Computed values

We ran r2SCAN meta-GGA on TcMo3C2 in Pc, monoclinic and found that its bulk modulus B_0 is 310 GPa.
We ran r2SCAN meta-GGA on Fe4LuP2 in P42/mnm, tetragonal and found that its bulk modulus B_0 is 138 GPa.
When Heusler AlTiCu2 is calculated with r2SCAN meta-GGA, the bulk modulus B_0 is 150 GPa.
When NiMn5Si6 in P3, trigonal is calculated with r2SCAN meta-GGA, the bulk modulus B_0 is 191 GPa.
When NbLaS3 in Pnma, orthorhombic is calculated with r2SCAN+rVV10, the bulk modulus B_0 is 91 GPa.
We ran r2SCAN meta-GGA on Al3FeC3 in R3m, rhombohedral and found that its bulk modulus B_0 is 161 GPa.
When Zn2PdCo2 in I4/mmm, tetragonal is calculated with DFT (PBEsol), the bulk modulus B_0 is 173 GPa.
We ran r2SCAN meta-GGA on Re2Mo6WC9 in P-62m, hexagonal and found that its bulk modulus B_0 is 388 GPa.
When cotunnite-type zirconium oxide in Pnma, orthorhombic is calculated with r2SCAN meta-GGA, the bulk modulus B_0 is 240 GPa. In experiments on it, the bulk modulus is 316 GPa (OII).
We ran r2SCAN+rVV10 on PdFeSb2 in P-3m1, trigonal and found that its bulk modulus B_0 is 97 GPa.
We ran r2SCAN meta-GGA on NiCo2S4 in Fd-3m and found that its bulk modulus B_0 is 135 GPa.
We ran DFT (PBEsol) on TiPd3S4 in Pm-3n, cubic and found that its bulk modulus B_0 is 128 GPa.